Crystal & Space group & Case & Method & Inelastic lifetime τ of 2 eV electrons in the G0W0 approximation [fs] & Inelastic mean free path (IMFP) of 2 eV electrons from G₀W₀ [nm] & hot-hole lifetime at 2 eV (G0W0) [fs] & Inelastic mean free path (IMFP) of 2 eV holes from G₀W₀ [nm] & Inelastic mean free path (IMFP) of 5 eV electrons from G₀W₀ [nm] \\
\hline
Hg₄Sn₃ & R-3m & start: r²SCAN & G0W0@r2SCAN & 9.6 & 10.9 & 9.1 & 8.8 & 3.4 \\